Within LAK, a (100)-oriented slab of Mg2Ge3O8 (around 10 Å in thickness, indices relative to the ordered structure's axes) is found to have an E_vac − E_VBM of 5.9 eV.
the (110) orthorhombic LaSO surface [#64] (10.7 Å thick layer) was studied in DFT-PBEsol, where its E_vac − E_VBM equals 3.5 eV.